Calculated properties

According to RPBE//rev-vdW-DF2, H loss from cyclo[CCHCH(O)CH2CH2CH]* to the surface, giving cyclo[CCCH2CH2CH(O)CH]* + H*, on Ru(0001) has a barrier height from the adsorbed reactant to the transition state of 0.58 eV.

At the rev-vdW-DF2 level, CH3OH* → CH3O* + H* on Mo(110) precovered with 2.7 CH2CHCH2/nm² (slab area 1.12 × 10⁻¹⁴ cm² per cell) (remark: this method missed its lab check on clean surfaces' barriers) shows a barrier height from the adsorbed reactant to the transition state of 0.26 eV, a reverse reaction barrier with respect to separately adsorbed products of 1.85 eV and a change in transition-state energy from the clean surface, with both energies relative to the gas of 0.22 eV.

At the rev-vdW-DF2 level, CH2CCH2* → CH2CCH* + H* on the Al-terminated θ-CuAl2(001) surface (remark: this method missed its lab check; the surface itself rearranges) shows a barrier height from the adsorbed reactant to the transition state of 1.35 eV and a transition-state energy relative to the gas-phase reactant of -0.80 eV.

According to optB88-vdW//rev-vdW-DF2, the reaction Ir(acac)* → Ir(CH3C(O)CC(CH3)O)* + H* on Ir(211) (acac: acetylacetonate) (remark: the same calculation in rev-vdW-DF2 missed its lab check) has a barrier height from the adsorbed reactant to the transition state of 0.80 eV.

At the rev-vdW-DF2 level, the reaction Rh(cyclo[CCH2CH2CHCHCH2CH2CH])(acac)* → Rh(acac)* + cyclo[CCH2CH2CHCHCH2CH2CH]* on Rh(211) (acac: acetylacetonate) (remark: this method missed its lab check; the barrier may be far too high, as the path may not begin at the reactant's lowest pose; DFT didn't follow the whole path) shows a barrier height from the adsorbed reactant to the transition state of 0.85 eV.

At the r2SCAN+rVV10//rev-vdW-DF2 level, the reaction Ni(Cp)* → Ni(cyclo[CCHCHCHCH])* + H* on Ni/Si-terminated NiSi(010) (axes b < a < c) (remark: the same calculation in rev-vdW-DF2 missed its lab check) shows a barrier height from the adsorbed reactant to the transition state of 1.43 eV.